DFT results

DFT-PBE gives ordered Ge₀.₅Si₀.₅O₂ (Fmmm, #69) an electron effective mass of 0.50 electron masses.

DFT-PBEsol predicts that WMoSe2Te2 (P-6m2) has an electron effective mass of 0.70 electron masses.

DFT-PBE predicts that monoclinic lithium zirconate (C2/c, #15) (-3% (001) biaxial strain) has an electron effective mass of 0.74 electron masses.

PBE+D4 predicts that Ga₂InAl₅Sb₂As₆ (Pm, #6) has an electron effective mass of 0.07 electron masses.

MS2 predicts that a two-dimensional (2D) nanosheet of GaIn₃Se₃S (biaxially strained in plane by -0.75%) has an electron effective mass of 0.24 electron masses.

DFT-PBEsol predicts that chalcopyrite lithium indium diselenide has an electron effective mass of 0.21 electron masses.

DFT (r2SCAN) predicts that beta-yttrium disilicate (+3.38% [010]/[100] shear strain) (remark: doubtful: the differences between the cells may be largely numerical noise or rounding) has an electron effective mass of 0.52 electron masses.

DFT-PBEsol predicts that SnSc₂SrO₆ (R32, #155) has an electron effective mass of 0.40 electron masses.

DFT (LDA) predicts that TiHfZr₂O₈ (P1, #1) (+1% (100) biaxial strain) has an electron effective mass of 2.23 electron masses.

DFT (r2SCAN) predicts that monoclinic aluminum niobate (+4.5% (100) biaxial strain) (remark: doubtful) has an electron effective mass of 1.38 electron masses.

GLLB-SC gives Sc₂Ge₂S₅ (P3̄m1, #164) an electron effective mass of 0.41 electron masses.

BLYP predicts that monoclinic ZrO2 (P21/c) (-3% biaxial strain in the (001) plane) has an electron effective mass of 2.03 electron masses.

DFT (r2SCAN) predicts that NbTaLi₂O₆ (R3̄, #148) (under 7.5 GPa pressure) has an electron effective mass of 0.67 electron masses.

DFT-PBEsol gives PbSnHfTiO6 (F-43m) an electron effective mass of 0.25 electron masses.

DFT-PBEsol predicts that SnGeSi₂O₈ (P1, #1) (uniaxial strain ε = -0.75% along [001]) has an electron effective mass of 1.00 electron masses.

DFT-PBE gives Ca₃PbO₄ (C2/m, #12) an electron effective mass of 1.51 electron masses.

DFT (LDA) gives ZrGeO4 (I-4m2) an electron effective mass of 0.61 electron masses.

PBE+D3(BJ) gives Al₈GaInP₁₀ (Cm, #8) (remark: doubtful) an electron effective mass of 0.34 electron masses.

DFT (r2SCAN) predicts that ordered Sc₀.₂₅Al₀.₇₅N (P4̄3m, #215) has an electron effective mass of 0.67 electron masses.

DFT-PBE predicts that ordered Sn₀.₇₅Ge₀.₂₅O₂ (Cmmm, #65) (+2% strain along [010], no Poisson relaxation) has an electron effective mass of 0.15 electron masses.

DFT (r2SCAN) predicts that SnWO5 (I4mm) has an electron effective mass of 1.34 electron masses.

PBE+D3(BJ) gives SiGeN2O (Cc) (+2% uniaxial strain along [100]) an electron effective mass of 0.42 electron masses.

DFT-PBEsol predicts that GaVC2 (P3m1) (-2.25% uniaxial strain along [0001]) has an electron effective mass of 5.52 electron masses.

GLLB-SC predicts that YScInN3 (I4mm) (remark: doubtful) has an electron effective mass of 0.24 electron masses.